Simulation summary

Q: What does r2SCAN give for HgLi<sub>2</sub>O<sub>4</sub>Si (I-42m, no. 121)?
A: The enthalpy of formation is -2.13 eV per atom.